rock-salt LiCl; r2SCAN; theoretical minimum direct band gap 7.441 eV; vs experimental value: band gap 9.4 eV (NaCl structure)
KLaRuO₄ (I4mm), +1.5% equibiaxial strain in (001); r2SCAN; V/N 13.8 Å^3/atom
ordered In₀.₅Ga₀.₅P₀.₅Sb₀.₅ (Pmm2), -2.4% equibiaxial strain in (001); PBE; strain energy per atom 8.713 meV per atom; mean in-plane normal stress in the tension-positive convention -2.094 GPa
Mn₃IrAl₃Sn (P6̄m2), -2.4% (0001) biaxial strain, out-of-plane dimension fixed; PBE; theoretical band gap 0.00 eV
sulvanite Cu3VS4 (P-43m); PBEsol; lowest optical phonon frequency at Γ (imaginary shown as negative) 91.85 1/cm; relative permittivity ε_r (electronic contribution, averaged over directions) 7.484; orientationally averaged refractive index in the long-wavelength limit 2.736; optical birefringence (extraordinary minus ordinary) 0.000
NaLi3H4 (Pmmm), +1.5% biaxial strain in the (100) plane; mBJ; conduction-band effective mass 0.54 m₀
Ce₂SnO₆ (P3̄m1); PBEsol; D_calc 7.321 g cm⁻³; mean nearest-neighbor separation 2.248 Å; lattice parameter a 3.752 Å; lattice parameter c 9.210 Å; mean bond length between the Sn site and its 8 nearest neighbours 2.236 Å
MoSTe (F4̄3m); SevenNet-0 (machine-learned potential); V/N 23.9 Å^3/atom
Fe₁₃Sn₃ (Pm3̄m), at a pressure of 5 GPa; PBEsol; lattice parameter a 5.799 Å; D_calc 9.215 g cm⁻³; mean nearest-neighbor separation 2.446 Å; shortest Sn–neighbor distance in the first coordination shell 2.558 Å; distance from Sn to its farthest first-shell neighbor 2.558 Å; volumetric strain -2.779 %
CuIn₂Al₃O₈ (Cm), +0.8% equibiaxial strain in (001); MACE-MPA-0 (machine-learned potential); strain energy per atom 1.024 meV per atom; mean in-plane normal stress in the tension-positive convention 1.808 GPa
VTa₂C₃ (P3̄m1), lattice fixed to that of HfTa₂C₃; r2SCAN; mean nearest-neighbor separation 2.248 Å; mean bond length between the V site and its 6 nearest neighbours 2.228 Å
ordered Ta₀.₅Nb₀.₅As₀.₂₅P₀.₇₅ (Pmm2), uniaxial strain ∥ [100]: -1.2%; PBEsol; V/N 15.8 Å^3/atom